DFT results

With PET-OMat-S (machine-learned potential), we obtain for TiNb2Mo3 in #123 a lowest optical phonon at the zone centre (negative if imaginary) of 58.47 cm⁻¹.

With HSE06, we obtain for La3Ag2NiSn3 in P-62m a calculated band gap of 0.00 eV.

Calculations on Rb2Al2SeS3 in P1 with HSE12s yield a median energy of the optical transitions of 8.019 eV.

With r2SCAN+rVV10, we obtain for W2Cr4GeSi in P4/mmm a net magnetic moment of 0.51 μB/atom.

With PBEsol+DMFT, we obtain for BaMn2Sn2 in #139 a largest lasting moment of a d shell in the paramagnet of 3.564 μB and a largest instantaneous moment of a d shell of 3.691 μB.

With optB88-vdW, we obtain for a niobium atom occupying an iron lattice site in FeSn2 in #140 (1-in-8 replacement) (remark: not the ground state; doubtful: it includes the strain energy of another functional's geometry) a substitution energy of -0.09 eV.

Calculations on BaAl2S4 in P4/nbm with HSE06 yield a lattice constant a of 7.805 Å, a lattice constant c of 5.906 Å, a density of 2.949 g/cm³, a mean distance to the nearest neighbour of 2.403 Å and a mean distance from Ba to its 8 nearest neighbours of 3.297 Å.

Calculations on MgTiRhPt in P-42m with HSE06 yield a volume of 15.0 Å³/atom.

Calculations on the (110) facet of MoGeO4 in #109 (slab thickness = 6.8 Å) with HSE06 (remark: doubtful: this k-mesh is coarse for a metal) yield an ionization energy of 6.40 eV.

With r2SCAN+rVV10, we obtain for the (110) surface of LaOH in F-43m (9.9 Å film) an ionization energy of 4.50 eV.

Calculations on neutral aluminum on the zirconium site (site 1 of 3) in Zr3CrAl2C2 in #156 (32-atom supercell, elemental reference states) with HSE06 (remark: doubtful: it includes the strain energy of another functional's geometry) yield a formation energy of 2.11 eV.

Calculations on an indium atom occupying a silver lattice site (11-fold site) in YAg6Al4 in #187 (1-in-18 replacement) with r²SCAN yield a substitution energy of 0.21 eV.

With PBEsol, we obtain for neutral aluminum on the yttrium site in YNi4Al in #65 (36-site supercell) a density of states within about 0.4 eV of the Fermi level of 0.705 states/eV per atom.

With PBEsol, we obtain for the (10-10) surface of HfCu2Al in P63/mmc (3.6 Å film) a surface energy of 2.44 J/m2.

With HSE06@PBE, we obtain for a sheet of PbZnO2 in P4mm (1 layer) (remark: doubtful) an ionization energy of 5.29 eV.

With HSE06, we obtain for the (110) surface of Sr2Rh in Fm-3m (10.2 Å film) a calculated band gap of 0.00 eV.